Computed values

Task: estimate the r2SCAN+rVV10 result for the reaction aniline → NHPh* + H* (by N-H scission) on hydroxylated m-ZrO2(-111) slab carrying 4.5 bridging OH per nm² (in-plane cell area 1.33 nm²).
Answer: Bader atomic charge of the Zr atom taking part in the reaction, at the transition state 2.68 e, Bader atomic charge of the O atom taking part in the reaction, at the transition state -1.26 e, Bader atomic charge of the N atom taking part in the reaction, at the transition state -1.28 e and Bader atomic charge of the H atom taking part in the reaction, at the transition state 0.59 e

Q: What does r2SCAN+rVV10 give for the reaction O-Zr(NMe2)3* + NH3 → O-Zr(NH2)(NMe2)2* + HNMe2 (co-reactant's ligand exchange; following O-H* + Zr(NMe2)4 → O-Zr(NMe2)3* + HNMe2; the grafted Zr is bonded to one O and one OH of the surface) on α-cristobalite SiO2(101) with 4.9 single silanols per nm² (1.63 nm² cell)?
A: The Bader atomic charge Q(Zr) of the reacting atom in the transition-state structure is 2.54 e and the Bader atomic charge Q(H) of the reacting atom in the transition-state structure is 0.47 e.

Task: estimate the r2SCAN+rVV10 result for the ligand transfer F* + AlCl3 → Cl* + AlFCl2, which hands Cl to a top Zr atom (originally bonded to 6 F) on β-ZrF4(100) (1.54 nm² cell).
Answer: qTS(Zr) of the reacting atom (Bader) 2.83 e, qTS(F) of the reacting atom (Bader) -0.85 e, qTS(Al) of the reacting atom (Bader) 2.54 e and qTS(Cl) of the reacting atom (Bader) -0.62 e